| crystal | space group | method | remark | result |
|---|---|---|---|---|
| cubic potassium lithium oxide (KLi3O2) | Pn-3m | DFT-r2SCAN | doubtful | mh* (harmonic average over directions) 4.778 m₀ |
| H5NBr2 | Imm2 | GLLB-SC | doubtful | mh* (harmonic average over directions) 1.214 m₀ |
| trigonal cesium sodium zinc phosphide (CsNaZn2P2) | P-3m1 | DFT-PBEsol | - | mh* (harmonic average over directions) 0.201 m₀; shear modulus (VRH average) 28.42 GPa; isotropic Young's modulus in the Voigt–Reuss–Hill (VRH) scheme 69.54 GPa; elastic modulus C11 125.2 GPa; elastic modulus C12 36.46 GPa |
| In2Ga2AsSbP2 | Pm | DFT-HSE06 | - | mh* (harmonic average over directions) 0.157 m₀; alloy formation enthalpy from the Pm parent compounds In2Ga2AsSb3 and In2Ga2AsP3 9.355 meV per atom |
| trigonal BaInO6I | P312 | DFT-r2SCAN | doubtful | mh* (harmonic average over directions) 5.894 m₀ |
| BAl3P3As | Pmm2 | mBJ | - | mh* (harmonic average over directions) 0.389 m₀ |
| rhombohedral GaAl3As3Sb | R3m | DFT-r2SCAN | - | mh* (harmonic average over directions) 0.204 m₀ |
| tetragonal GeSi9 | I-4 | GFN1-xTB (tight binding) | - | mh* (harmonic average over directions) 0.281 m₀; shear modulus (VRH average) 45.46 GPa; isotropic Young's modulus in the Voigt–Reuss–Hill (VRH) scheme 115.2 GPa; elastic modulus C11 134.8 GPa; elastic modulus C12 52.05 GPa |